Q: What does optB88-vdW//r2SCAN+rVV10 give for the reaction Ti(NMe2)4 → Ti(NMe2)3* + NMe2* (Ti(NMe2)4 = tetrakis(dimethylamido)titanium) on model Ru native oxide: disordered RuO2 overlayer on Ru(0001), 3.8 OH per nm² (1.57 nm² supercell) (remark: r2SCAN+rVV10 missed its lab check on barriers; includes a change of the surface's moments; includes a rearrangement of the surface; its electronic state is in doubt; one patch of a glass that a learned potential made; other bonds change too)?
A: The activation barrier from the adsorbed state is 1.52 eV.

Q: What does transition-state theory on r2SCAN+rVV10 give for WF6 adsorbed on a full inhibitor layer of aniline (bound by aniline → C6H6N* + ½ H2; 2.7 per nm²) on clean tungsten (110) surface (supercell area 1.48 nm², p_gas = 10 Pa) (remark: not checked against measurements; the adsorbed precursor is ionized, so this holds only at about one per cell; with estimated vibrations)?
A: The log10 of the equilibrium fractional coverage of the molecular (non-dissociated) precursor state at 400 °C, ignoring its reactions is -3.5.